crystal	symmetry	system	method	result
BiScRuO6	P-31c	-	DFT (r2SCAN)	calculated band gap 0.00 eV
Y2FeCo3	P63/mmc	-	DFT (r2SCAN)	absorption of a small sphere in water (400 to 700 nm) 15 μm²/μm³; absorption of a small sphere in water (700 to 1350 nm) 4.4 μm²/μm³
Hf2Au8Al	Immm	-	DFT (r2SCAN)	nearest neighbours (Au–Al) 2.53 Å; nearest neighbours (Au–Au) 2.83 Å; nearest neighbours (Hf–Au) 2.83 Å
C28H20N2	P-1	-	r2SCAN+rVV10	mean Bader charge (C) 0.05 e; mean Bader charge (H) 0.06 e; mean Bader charge (N) -1.29 e
KBaI3	Cmcm	-	r2SCAN+rVV10	electrons per atom (filled shells, K 3p) 6.0; band centre from the valence band top (filled shells, K 3p) -12.68 eV; electrons per atom (filled shells, Ba 5p) 6.0; band centre from the valence band top (filled shells, Ba 5p) -12.03 eV; electrons per atom (filled shells, I 5p) 5.7; band centre from the valence band top (filled shells, I 5p) -0.93 eV
Hf4C2SbP	P-6m2	Sb-121 Mossbauer data	DFT (r2SCAN)	isomer shift against InSb (Sb) 0.51 mm/s; quadrupole coupling (Sb) 8.61 mm/s; field gradient Vzz (Sb) -19.6 ×10²¹ V/m²; field gradient's asymmetry (Sb) 0.00
RbAuScTe3	P21/m	-	r2SCAN+rVV10	states at the Fermi level 0.29 per eV per atom
BaNiRhZn	R3m	-	DFT (r2SCAN)	magnetisation 0.047 T; spin polarisation at Fermi level -10 %